Simulation summary

[SevenNet-l3i5 (machine-learned potential)] Sr2PbO4-type Cd₂SnO₄: polycrystalline shear modulus in the Voigt-Reuss-Hill approximation = 42.75 GPa, Young's modulus (Voigt–Reuss–Hill average) = 116.0 GPa, Poisson's ratio ν_H in the Hill approximation = 0.356, polycrystalline longitudinal sound velocity = 5.134 km s⁻¹, speed of sound (shear waves, polycrystal) = 2.426 km s⁻¹, Debye temperature from elastic constants = 343.0 K
[PET-OMat-S (machine-learned potential)] Fe₂Pt₂CuNi₂ [C2/m]: polycrystalline shear modulus in the Voigt-Reuss-Hill approximation = 89.33 GPa, Young's modulus (Voigt–Reuss–Hill average) = 182.5 GPa, Poisson's ratio ν_H in the Hill approximation = 0.022, polycrystalline longitudinal sound velocity = 3.725 km s⁻¹, speed of sound (shear waves, polycrystal) = 2.605 km s⁻¹, Debye temperature from elastic constants = 364.9 K
[GGA-PBEsol] perovskite-type CeRh₃B: polycrystalline shear modulus in the Voigt-Reuss-Hill approximation = 62.32 GPa, Young's modulus (Voigt–Reuss–Hill average) = 169.9 GPa, elastic tensor component C11 = 342.1 GPa, elastic tensor component C12 = 139.2 GPa, elastic tensor component C44 = 44.49 GPa, Poisson's ratio ν_H in the Hill approximation = 0.363
[PET-OMat-S (machine-learned potential)] TlPbIBr₂ [Cmc2₁]: polycrystalline shear modulus in the Voigt-Reuss-Hill approximation = 5.79 GPa, Young's modulus (Voigt–Reuss–Hill average) = 15.40 GPa, Poisson's ratio ν_H in the Hill approximation = 0.331, polycrystalline longitudinal sound velocity = 1.960 km s⁻¹, speed of sound (shear waves, polycrystal) = 0.986 km s⁻¹, Debye temperature from elastic constants = 97.12 K
[PET-OMAD-S (machine-learned potential)] Sc5PdIn4 [P4/mmm]: polycrystalline shear modulus in the Voigt-Reuss-Hill approximation = 34.47 GPa, Young's modulus (Voigt–Reuss–Hill average) = 89.59 GPa, elastic tensor component C11 = 111.4 GPa, elastic tensor component C12 = 44.61 GPa, elastic tensor component C13 = 66.43 GPa, elastic tensor component C33 = 92.89 GPa
[r²SCAN] PtTi [P2₁3]: polycrystalline shear modulus in the Voigt-Reuss-Hill approximation = 7.08 GPa, Young's modulus (Voigt–Reuss–Hill average) = 20.94 GPa, elastic tensor component C11 = 187.0 GPa, elastic tensor component C12 = 162.0 GPa, elastic tensor component C44 = 4.75 GPa, Poisson's ratio ν_H in the Hill approximation = 0.479
[SevenNet-l3i5+D3(BJ) (machine-learned potential)] Al4TeSe2S [P3m1]: polycrystalline shear modulus in the Voigt-Reuss-Hill approximation = 11.84 GPa, Young's modulus (Voigt–Reuss–Hill average) = 30.29 GPa, elastic tensor component C11 = 70.05 GPa, elastic tensor component C12 = 24.18 GPa, elastic tensor component C13 = 8.84 GPa, elastic tensor component C33 = 21.49 GPa
[GGA-PBEsol] Ga₂AsTe [P6₃/mmc]: polycrystalline shear modulus in the Voigt-Reuss-Hill approximation = 16.84 GPa, Young's modulus (Voigt–Reuss–Hill average) = 46.72 GPa, elastic tensor component C11 = 95.42 GPa, elastic tensor component C12 = 58.21 GPa, elastic tensor component C13 = 50.72 GPa, elastic tensor component C33 = 112.4 GPa